{"formula": "trigonal CuNiSe₂", "sg": "P3m1", "case": "(0001) biaxial strain, ε = +2%", "xc": "PBEsol", "density of states within about 0.4 eV of the Fermi energy [states/eV per atom]": 0.569, "energy relative to the unstrained structure [meV per atom]": 7.063, "mean in-plane stress σ_∥ (positive = tensile) [GPa]": 3.275}
{"formula": "CaCl2-type vanadium dioxide", "xc": "PBE+D2", "density of states within about 0.4 eV of the Fermi energy [states/eV per atom]": 0.545, "spin polarization near E_F [%]": 85.68, "largest atomic spin magnetic moment [Bohr magnetons]": 0.841}
{"formula": "orthorhombic TaMo₃S₈", "sg": "Imm2", "case": "-0.5% axial strain in the [010] direction", "xc": "GFN1-xTB (tight binding)", "density of states within about 0.4 eV of the Fermi energy [states/eV per atom]": 0.320}
{"formula": "orthorhombic ordered AgGa₁.₇₅Al₀.₂₅", "sg": "Amm2", "xc": "LDA", "density of states within about 0.4 eV of the Fermi energy [states/eV per atom]": 0.323}
{"formula": "orthorhombic BiVAs₂Br₂", "sg": "Pmm2", "xc": "r2SCAN+rVV10", "density of states within about 0.4 eV of the Fermi energy [states/eV per atom]": 0.279, "largest atomic spin magnetic moment [Bohr magnetons]": 2.413}
{"formula": "trigonal CrTiNbN₃", "sg": "P3̄m1", "case": "P3̄m1 ordered phase, 33% dissimilar pairs", "xc": "WC", "density of states within about 0.4 eV of the Fermi energy [states/eV per atom]": 0.440, "spin polarization near E_F [%]": 1.92, "largest atomic spin magnetic moment [Bohr magnetons]": 2.153}
{"formula": "TiCo2NiSi2", "sg": "Pmc21", "case": "-1.5% uniaxial strain along [100]", "xc": "PBEsol", "density of states within about 0.4 eV of the Fermi energy [states/eV per atom]": 0.672, "energy relative to the unstrained structure [meV per atom]": 1.096, "σ_uniaxial (tensile > 0) [GPa]": -2.236}
{"formula": "tetragonal Fe₂IrPd", "sg": "P4/mmm", "xc": "revPBE", "remark": "doubtful: the average over energy may be far from the value at the Fermi level itself, and can even change the other way", "density of states within about 0.4 eV of the Fermi energy [states/eV per atom]": 0.763}
{"formula": "SbBN2", "sg": "P-6m2", "xc": "r2SCAN", "density of states within about 0.4 eV of the Fermi energy [states/eV per atom]": 0.196}
{"formula": "tetragonal ReWMo₂O₁₂", "sg": "I4mm", "case": "+2.4% strain along [001], no Poisson relaxation", "xc": "PBEsol", "remark": "doubtful", "density of states within about 0.4 eV of the Fermi energy [states/eV per atom]": 0.142, "energy relative to the unstrained structure [meV per atom]": 3.717}
{"formula": "Pd2PtCo3O6", "sg": "C2/m", "case": "+1.5% biaxial strain in the (010) plane", "xc": "PW91", "density of states within about 0.4 eV of the Fermi energy [states/eV per atom]": 0.293}
{"formula": "monoclinic RuCoNi₂Ge₄", "sg": "Pm", "case": "(001) biaxial strain, ε = +1.5%", "xc": "optB86b-vdW", "density of states within about 0.4 eV of the Fermi energy [states/eV per atom]": 0.445}